Computed values

According to B3LYP-D4/C-PCM with no outer waters, aqueous [Fe(C3H7NO2)(OH)(H2O)4]²⁺ (octahedral, sextet, ligand bound by 1 carboxyl O, protonated at amine N; ligand, in any protonation state: L-alaninate) has an O–H bond length for the most positively charged H of 0.972 Å, a vibrational zero-point energy of 584.3 kJ/mol and a CN_Fe of 6.
According to B3LYP-D4/C-PCM with no outer waters, [MoF4(OH)2]²⁻ dissolved in water (octahedral coordination, spin triplet) has an O–H bond length for the most positively charged H of 0.971 Å, a vibrational zero-point energy of 86.1 kJ/mol and a CN_Mo of 6.
According to B3LYP-D4/C-PCM with no outer waters, SnCl(H2O)5³⁺ (aq) (oct., spin mult. 1) has an O–H bond length for the most positively charged H of 0.979 Å, a vibrational zero-point energy of 336.5 kJ/mol and a CN_Sn of 6.
According to B3LYP-D4/C-PCM with no outer waters, aqueous-phase C6H6O7²⁻ (singlet, closed by a hydrogen bond from an acidic OH to another of its oxygens, protonated at alcohol O and carboxyl O; ligand, in any protonation state: citrate) has an O–H bond length for the most positively charged H of 0.994 Å and a vibrational zero-point energy of 329.7 kJ/mol.
According to B3LYP-D4/C-PCM with no outer waters, aqueous [Ti(OH)3(H2O)3] (octahedral, doublet) has an O–H bond length for the most positively charged H of 0.971 Å, a vibrational zero-point energy of 286.8 kJ/mol and a CN_Ti of 6.
At the B3LYP-D4/C-PCM with no outer waters level, the aqueous species Mn(C2H8N2)(H2O)4²⁺ (octahedral, sextet, ligand bound by 2 amine N; ligand, in any protonation state: ethylenediamine) shows an O–H bond length for the most positively charged H of 0.971 Å, a vibrational zero-point energy of 550.0 kJ/mol and a CN_Mn of 6.
According to B3LYP-D4/C-PCM with no outer waters, aqueous [Ru(HO2)2(H2O)4]²⁺ (octahedral, singlet, ligand bound by 2 O, protonated at O ×2; ligand, in any protonation state: peroxide) has an O–H bond length for the most positively charged H of 0.974 Å, a vibrational zero-point energy of 361.9 kJ/mol and a CN_Ru of 6.
According to B3LYP-D4/C-PCM with no outer waters, the aqueous species Ru(NH3)(OH)(H2O)4²⁺ (octahedrally coordinated, doublet spin state) has an O–H bond length for the most positively charged H of 0.972 Å, a vibrational zero-point energy of 406.1 kJ/mol and a CN_Ru of 6.
According to B3LYP-D4/C-PCM with no outer waters, Zn(CH3O3S)(H2O)5⁺ (aq) (octahedral, singlet, ligand bound by 1 sulfuryl O; ligand, in any protonation state: methanesulfonate) has an O–H bond length for the most positively charged H of 0.971 Å, a vibrational zero-point energy of 459.1 kJ/mol and a CN_Zn of 6.
According to B3LYP-D4/C-PCM with no outer waters, the aqueous species Ga(H2PO2)(H2O)5²⁺ (octahedral, singlet, ligand bound by 1 O; ligand, in any protonation state: hypophosphite) has an O–H bond length for the most positively charged H of 0.974 Å, a vibrational zero-point energy of 406.5 kJ/mol and a CN_Ga of 6.
At the B3LYP-D4/C-PCM with no outer waters level, aqueous [Hg(H2O)6]²⁺ (octahedral, singlet) shows an O–H bond length for the most positively charged H of 0.972 Å, a vibrational zero-point energy of 376.8 kJ/mol, a harmonic symmetric stretching wavenumber ν_s(Hg–ligand) of 297 cm-1 and a CN_Hg of 6.
At the B3LYP-D4/C-PCM with no outer waters level, the neutral complex [MnCl2(H2O)4] in water (octahedral, spin multiplicity 6) shows an O–H bond length for the most positively charged H of 0.971 Å, a vibrational zero-point energy of 254.6 kJ/mol and a CN_Mn of 6.
At the B3LYP-D4/C-PCM with no outer waters level, aqueous [In(CH4N2S)(H2O)5]³⁺ (octahedral, singlet, ligand bound by 1 S; ligand, in any protonation state: thiourea) shows an O–H bond length for the most positively charged H of 0.974 Å, a vibrational zero-point energy of 491.8 kJ/mol and a CN_In of 6.
According to B3LYP-D4/C-PCM with no outer waters, aqueous [La(HPO4)(H2O)8]⁺ (capped square antiprismatic, singlet, ligand bound by 1 phosphoryl O, protonated at phosphoryl O; ligand, in any protonation state: phosphate) has an O–H bond length for the most positively charged H of 0.970 Å, a vibrational zero-point energy of 575.9 kJ/mol and a CN_La of 9.
At the B3LYP-D4/C-PCM with no outer waters level, the aqueous species Co(C5H7O2)(H2O)4²⁺ (octahedral, quintet, ligand bound by 2 carbonyl O; ligand, in any protonation state: acetylacetonate) (remark: a ligand is largely a radical, so the oxidation state is only formal) shows an O–H bond length for the most positively charged H of 0.971 Å, a vibrational zero-point energy of 546.4 kJ/mol and a CN_Co of 6.
According to B3LYP-D4/C-PCM with no outer waters, Co(C3H2O4)(OH)(H2O)3⁻ (aq) (octahedral, quartet, ligand bound by 2 carboxyl O; ligand, in any protonation state: malonate) has an O–H bond length for the most positively charged H of 0.971 Å, a vibrational zero-point energy of 364.6 kJ/mol and a CN_Co of 6.
According to B3LYP-D4/C-PCM with no outer waters, aqueous [Pt(OH)5(H2O)]⁻ (octahedral, singlet) has an O–H bond length for the most positively charged H of 0.975 Å, a vibrational zero-point energy of 240.1 kJ/mol and a CN_Pt of 6.
According to B3LYP-D4/C-PCM with no outer waters, Pb(NH2OH)(OH)(H2O)4⁺ (aq) (distorted pentagonal pyramidal, singlet, ligand bound by 1 amine N, protonated at O on N; ligand, in any protonation state: hydroxylamine) has an O–H bond length for the most positively charged H of 0.970 Å, a vibrational zero-point energy of 389.8 kJ/mol and a CN_Pb of 6.
According to B3LYP-D4/C-PCM with no outer waters, [MoO2(C6H5O7)(OH)]²⁻ dissolved in water (distorted octahedral, singlet, ligand bound by 1 alcohol O and 2 carboxyl O, protonated at carboxyl O; ligand, in any protonation state: citrate) has an O–H bond length for the most positively charged H of 0.972 Å, a vibrational zero-point energy of 361.6 kJ/mol and a CN_Mo of 6.
According to B3LYP-D4/C-PCM with no outer waters, the neutral complex [CoCl2(OH)(H2O)3] in water (oct., spin mult. 1) (remark: a closed shell was kept, though an open one is lower) has an O–H bond length for the most positively charged H of 0.973 Å, a vibrational zero-point energy of 243.0 kJ/mol and a CN_Co of 6.
According to B3LYP-D4/C-PCM with no outer waters, Te(C3H2O4)(OH)5⁻ (aq) (octahedral, singlet, ligand bound by 1 carboxyl O; ligand, in any protonation state: malonate) has an O–H bond length for the most positively charged H of 0.975 Å, a vibrational zero-point energy of 320.6 kJ/mol and a CN_Te of 6.
According to B3LYP-D4/C-PCM with no outer waters, Bi(C2H8NO)(OH)(H2O)5³⁺ (aq) (distorted pentagonal bipyramidal, singlet, ligand bound by 1 alcohol OH, protonated at amine N and coordinated alcohol O; ligand, in any protonation state: ethanolamine) has an O–H bond length for the most positively charged H of 0.972 Å, a vibrational zero-point energy of 652.0 kJ/mol and a CN_Bi of 7.
At the B3LYP-D4/C-PCM with no outer waters level, aqueous [VO2(C3H2O4)(H2O)]⁻ (distorted trigonal bipyramidal, singlet, ligand bound by 2 carboxyl O; ligand, in any protonation state: malonate) shows an O–H bond length for the most positively charged H of 0.972 Å, a vibrational zero-point energy of 226.4 kJ/mol and a CN_V of 5.
According to B3LYP-D4/C-PCM with no outer waters, Ni(NH3)2(OH)(H2O)3⁺ (aq) (octahedral coordination, spin triplet) has an O–H bond length for the most positively charged H of 0.971 Å, a vibrational zero-point energy of 424.6 kJ/mol and a CN_Ni of 6.
At the B3LYP-D4/C-PCM with no outer waters level, Ta(OH)4(H2O)2⁺ (aq) (six-coordinate, distorted octahedral, singlet spin state) shows an O–H bond length for the most positively charged H of 0.972 Å, a vibrational zero-point energy of 262.7 kJ/mol and a CN_Ta of 6.
According to B3LYP-D4/C-PCM with no outer waters, the neutral complex [Si(C2O4)2(H2O)2] in water (octahedral, singlet, ligand bound by 4 carboxyl O; ligand, in any protonation state: oxalate) has an O–H bond length for the most positively charged H of 0.976 Å, a vibrational zero-point energy of 285.7 kJ/mol and a CN_Si of 6.
At the B3LYP-D4/C-PCM with no outer waters level, aqueous [La(C6H5O7)(H2O)6] (tricapped trigonal prismatic, singlet, ligand bound by 3 carboxyl O, protonated at alcohol O; ligand, in any protonation state: citrate) shows an O–H bond length for the most positively charged H of 0.970 Å, a vibrational zero-point energy of 684.3 kJ/mol and a CN_La of 9.
According to B3LYP-D4/C-PCM with no outer waters, [SbF3(OH)2]²⁻ dissolved in water (distorted square-based pyramid, 2S+1 = 1) has an O–H bond length for the most positively charged H of 0.971 Å, a vibrational zero-point energy of 74.5 kJ/mol and a CN_Sb of 5.
According to B3LYP-D4/C-PCM with no outer waters, Cu(NCS)(H2O)5⁺ (aq) (octahedral, doublet, ligand bound by 1 N; ligand, in any protonation state: thiocyanate) has an O–H bond length for the most positively charged H of 0.972 Å, a vibrational zero-point energy of 345.3 kJ/mol and a CN_Cu of 6.
At the B3LYP-D4/C-PCM with no outer waters level, aqueous [Hg(C3H4N2)(OH)(H2O)]⁺ (T-shaped, singlet, ligand bound by 1 ring N, protonated at ring N; ligand, in any protonation state: pyrazole) shows an O–H bond length for the most positively charged H of 0.970 Å, a vibrational zero-point energy of 286.5 kJ/mol and a CN_Hg of 3.
According to B3LYP-D4/C-PCM with no outer waters, the hydrated C3H8NO2⁺ ion in solution (singlet, protonated at amine N and carboxyl O; ligand, in any protonation state: L-alaninate) has an O–H bond length for the most positively charged H of 0.977 Å and a vibrational zero-point energy of 320.0 kJ/mol.
According to B3LYP-D4/C-PCM with no outer waters, Zn(C2H5O7P2)(H2O)4⁻ (aq) (octahedral, singlet, ligand bound by 2 phosphoryl O, protonated at alcohol O and phosphoryl O; ligand, in any protonation state: 1-hydroxyethane-1,1-diphosphonate) has an O–H bond length for the most positively charged H of 0.971 Å, a vibrational zero-point energy of 511.6 kJ/mol and a CN_Zn of 6.